Computed values

Task: estimate the r²SCAN result for charge-compensated La/Y co-doped polar orthorhombic HfO2 (Pca2_1) with La on 6.25% and Y on 6.25% of cation sites and vacancies on 3.12% of O sites (zero external stress, single Hf28La2Y2O62 SQS cell, lowest-lying free (unconstrained) switching path found, 32-f.u. cell) (remark: not checked against measurements).
Answer: polarization switching barrier 10.3 meV per formula unit